First-principles data

Formula	Symmetry	Case	Functional	Result
diantimony trisulfide (Sb2S3)	-	sheet, uniaxial strain of +1.6% parallel to the shortest primitive vector	DFT (LDA)	theoretical lowest direct bandgap 1.204 eV
monoclinic N8Si5Sn	Pm	sheared by +2.25% between the [010] and [001] axes	DFT-PBEsol	mh* (harmonic average over directions) 1.255 m_0; median photon energy of the optical transitions 8.795 eV; E(ε) − E(0) 1.455 meV atom⁻¹; shearing stress (τ) 1.829 GPa